Calculated properties

the gas-phase dissociative electron attachment e⁻ + BCl3(NH3) → BCl3⁻ + NH3 was studied in CCSD(T)//ωB97X-D3(BJ) (remark: not checked against measurements), where its minimum energy thermochemically required for the reaction at 0 K equals 0.49 eV.
Pd on C's site in 3C-SiC [F-43m] (charge +2, no free-carrier scattering, 1e20 defects/cm³) was studied in r²SCAN + T-matrix and Boltzmann transport (remark: this method missed its lab check on dopants that give free carriers; the defect's scattering is probably a little low; may not be converged in the phonon mesh), where its drop in κ_lat at T = 300 K equals 60 % and its excess thermal resistivity at 300 K equals 3.0 m K/kW.
The complex formed by C on the Al site and C on the Al site in alpha-aluminum oxide (charge -4, C1 symmetry, local vibrational mode: the highest of 5, shared by the defect's C and C) was studied in r²SCAN (remark: its lab check passed, but had no case like this), where its ν_harm equals 1847 cm⁻¹, its harmonic wavenumber for ¹²C → ¹³C isotopic substitution at both C sites of the defect equals 1778 cm⁻¹ and its harmonic LVM frequency with one ¹⁶O located 1.31 Å from the defect C replaced by ¹⁸O equals 1844 cm⁻¹.
Within B2GP-PLYP-D3(BJ)//ωB97X-D3(BJ), the gas-phase dissociative ionization e⁻ + Ir(hfac)(C2H4) → Ir(hfac) + C2H4⁺ + 2 e⁻ (hfac: hexafluoroacetylacetonato) (remark: not checked against measurements) is found to have a minimum energy thermochemically required for the reaction at 0 K of 12.83 eV.
An O atom (bonded to 3 In; 3.98 Å from the defect) at interstitial H (charge +1; as a hydroxyl; nearest metals Ga at 2.5 Å, Ga at 2.6 Å, Ga at 2.6 Å, In at 2.8 Å and In at 2.9 Å) in a-In-Ga-O (cation ratio In:Ga = 2:1) was studied in LAK on r²SCAN geometries (remark: such values missed their lab check; a learned potential made the glass), where its ¹⁷O quadrupole coupling constant (C_Q) equals 3.66 MHz.
the (101̄3)[12̄10] symmetrical tilt boundary in hexagonal close-packed rhenium was studied in PBEsol+SOC + Landauer transport (remark: the same calculation in r2SCAN missed its lab check), where its specific resistance equals 0.823 fΩ m², its electron reflection coefficient R (mean) equals 45.3 % and its Landauer conductance divided by cross-sectional area equals 0.5506 ×10¹⁵ S/m².
Within r²SCAN on PBEsol geometries, a random distribution of interstitial carbon in nickel monosilicide [Pnma, orthorhombic] (defect-to-lattice-site ratio 12.0:100, initialized at the site selected by a machine-learned force field) (remark: the interstitials may not be on their most stable site; the lattice partly rebuilt itself on relaxing; a cell changed shape, which a film might not allow) is found to have a density of states at the Fermi level of 0.30 states/(eV atom).
Within DD-RSH-CAM, Ni on Sr's site in cubic SrTiO3 [Pm-3m] (remark: a charge may not be stable; this method missed its lab check) is found to have a minimum stable charge q_min of -2 e.
Within optB88-vdW//rev-vdW-DF2, cyclo[CH₂CH₂CH₂CHCH]* → cyclo[CH₂CH₂CHCHCH]* + H* on Ru(0001) (remark: not checked against measurements) is found to have a reaction energy at infinite separation of the adsorbed species of -0.34 eV.
Within DD-RSH-CAM, Nb on the Bi site in Aurivillius-phase SBT [Cmc2₁, orthorhombic] (remark: a further charge may be stable) is found to have a highest stable charge state of 2 e and a minimum stable charge q_min of 0.00 e.
Within r²SCAN, an O atom (neighbours In at 2.12 Å (which has 5 O), In at 2.14 Å (5 O), Zn at 2.14 Å (5 O), In at 2.23 Å (6 O); 3.18 Å from the defect) at an O vacancy (charge +1; the missing O was bonded to 1 In, 2 Ga and 1 Zn; nearest metals Ga at 1.8 Å, In at 1.9 Å, Ga at 2.5 Å, Zn at 2.6 Å and Ga at 3.8 Å) in amorphous In-Ga-Zn oxide (In:Ga:Zn = 1:2:1) (remark: a learned potential made the glass; this form is never the stable one in HSE06) is found to have a site-projected s spin magnetisation (PAW sphere) of 0.003 electrons and a p component of the local spin magnetization in the PAW sphere of 0.050 electrons.
the aqueous cleavage of the Ge-O bond of GeF3-OSiH3 (a cluster model of SiGe's oxide) by HF (3 further explicit waters, etchant at 1 mol/L, an alternative to the lowest path found, associative path) was studied in ωB97M-V/SMD//B3LYP-D4 (remark: this method missed its lab check; rough, as a constrained structure stands in for a saddle), where its Gibbs free energy of activation ΔG‡ at 25 °C for the greatest climb from the reactants or any previously reached minimum equals 44.6 kJ/mol.
Within LC-ωPBE-D3(BJ)/SMD//B3LYP-D4, the aqueous cleavage of the Si-C bond of Si(CH2SiH3)2F-CH2SiH3 (a cluster model of SiC or SiCO) by acid hydrolysis with H3O⁺ (3 further explicit waters, etchant at 1 mol/L, direct path with no adduct) (remark: this method missed its lab check; the change with temperature is unreliable; probably too high, as the hydronium must stay beside the bond) is found to have a log10 of the per-bond transition state theory rate in s⁻¹ at 80 °C in 1 M etchant of -14.0 and a log10 of the per-bond transition state theory rate in s⁻¹ at 160 °C in 1 M etchant of -10.8.
Within r²SCAN+rVV10, the etch step *Ga + *OH + HI(g) → *Ga-I + H2O(g) (HI turning OH into H2O) on GaN(0001), with OH on three in four of the top Ga atoms and H2O on the rest (1.05 nm² cell) (remark: the polar slab has an unscreened field; the surface is metastable, as it has a lower form) is found to have a ZPVE correction to ΔE_rxn (separated products relative to separated reactants) of 0.08 eV.
Within RPBE on r²SCAN geometries, dissolved Co in TaN [P-6m2] (rich limits set by the pure elements or spontaneous vacancies, ignoring other compounds) (remark: not checked against measurements) is found to have a Q_int (equilibrium, Ta-rich, from the most stable site) of 7.21 eV and a Q_int (equilibrium, N-rich, from the most stable site) of 9.10 eV.
The reaction [C4H7O2]* + Ru(tmm)(CO)3 → [C4H7O2]Ru(tmm)(CO)2* + CO (Ru(tmm)(CO)3 = tricarbonyl(trimethylenemethane)ruthenium) at a full inhibitor layer of butanoic acid (bound by nPrCOOH + OH* → C4H7O2* + H2O; 0.7 per nm²) on methylated amorphous SiO₂ with 2.8 Si-CH₃/nm² and 1.4 OH/nm² (model of SiOCH) (cell footprint 1.45 nm², gas pressure set to 10 Pa) was studied in transition-state theory on optB88-vdW//r²SCAN+rVV10 (remark: not checked against measurements; an unconfirmed saddle; one patch of a glass that a learned potential made; the slab may have a lower form; with estimated vibrations), where its base-10 logarithm of the per-site net rate in s⁻¹ at 150 °C, assuming no competing reactions equals -15.2, its base-10 logarithm of the per-site net rate in s⁻¹ at 250 °C, assuming no competing reactions equals -12.4 and its base-10 logarithm of the per-site net rate in s⁻¹ at 350 °C, assuming no competing reactions equals -10.5.